Task: estimate the mBEEF result for Zn2OS (No. 59).
Answer: hole mass (harmonic mean over directions) 0.636 m_e

Q: What does PBEsol give for BaMoO4 (P21/m) (remark: doubtful)?
A: The hole mass (harmonic mean over directions) is 3.147 m_e.

Q: What does r²SCAN give for Na2Ag2Cl3Br (P4/mmm)?
A: The hole mass (harmonic mean over directions) is 0.606 m_e, the highest zone-centre vibration of the computed cell is 208.0 cm⁻¹ and the energy of mixing from Na4Cl3Br and Ag4Cl3Br in the Pm-3m structure is 6.051 meV/atom.

Task: estimate the vdW-DF3-opt2 result for HgPb2Cl4 (No. 12).
Answer: hole mass (harmonic mean over directions) 0.500 m_e